Simulation summary

Q: What does ωB97X-D3(BJ) give for the gas-phase abstraction reaction of SiH₂Cl₂ with CH₃ to give SiH₂Cl and CH₃Cl?
A: The r(Si–Cl) of the reacting bond in the first reactant is 2.04 Å, the Mayer bond order (MBO) of the reactive Si–Cl bond in the first reactant is 1.18 and the Hirshfeld partial charge on the Si atom of the first reactant is 0.35 e.

Task: estimate the ωB97X-D3(BJ) result for gaseous SiCl2Br (name: bromodichlorosilyl radical).
Answer: center–ligand internuclear distance R(Si–Cl) 2.040 Å, r(Si-Br) 2.202 Å, Br–Si–Cl valence angle 110 deg and angle Cl-Si-Cl 109 deg

Q: What does ωB97X-D3(BJ) give for gaseous SiCl⁺ (singlet, cation of: chlorosilylidyne radical)?
A: The r(Si-Cl) is 1.948 Å.

Q: What does B3LYP-D4/C-PCM give for the second transition state in the aqueous cleavage of the Si-Cl bond of Si(OSiH3)3-Cl (a cluster model of SiO2 with leftover Cl) by F⁻ (3 further explicit waters, etchant at 1 mol/L, associative path; at this point: Si-Cl breaks)?
A: The length of the Si–Cl bond to the leaving group is 2.691 Å and the magnitude of the imaginary wavenumber is 89 cm^-1.

Task: estimate the ωB97X-D3(BJ) result for the transition state (TS) of SiCl₃(CH₂CH₂CH₃)(g) + cyclo[NHSiH₂NHSiH₂](g) → SiCl₂(CH₂CH₂CH₃)(NHSiH₂NHSiH₂Cl)(g) (singlet path; second reactant: a molecular model of a silazane ring of two Si; surface modeled: silicon nitride).
Answer: breaking Si–Cl bond length 2.43 Å, Si–Cl Mayer BO (bond being broken) 0.60, breaking Si–N bond length 1.86 Å, Si–N Mayer BO (bond being broken) 0.78, distance between the Si and N atoms of the bond being made 1.82 Å and Mayer bond order (MBO) of the Si–N bond being formed 0.89

Q: What does ωB97X-D3(BJ) give for the reactant complex (RC) for SiCl₃(CH₂CH₂CH₃) + SiF(OH)(OSiH₃)₂ → SiCl₂(CH₂CH₂CH₃)(OSiF(OSiH₃)₂) + HCl (gas phase) (singlet; second reactant: a molecular model of a silanol beside a fluoride; surface modeled: silica)?
A: The Si–Cl distance (bond broken in the reaction) is 2.05 Å, the Si–Cl Mayer BO (bond cleaved in the reaction) is 1.16, the H–O distance (bond broken in the reaction) is 0.96 Å, the H–O Mayer BO (bond cleaved in the reaction) is 0.92, the Si–O separation for the bond created by the reaction is 3.56 Å and the bond order (Mayer) of the Si–O bond formed on going from reactants to products is 0.02.